According to DFT-HSE06, a vacancy of Hf next to a vacancy of O in monoclinic HfO2 in P21/c (on the O site with 3 Hf neighbours at a mean 2.08 Å, net spin 0 μB at charge -2 and 1 μB at charge -3, in a metastable form at charge -3) has a mass-weighted displacement ΔQ between the charge states (-2/-3) of 3.89 amu^½ Å and a largest displacement of an atom between the charge states (-2/-3) of 0.36 Å.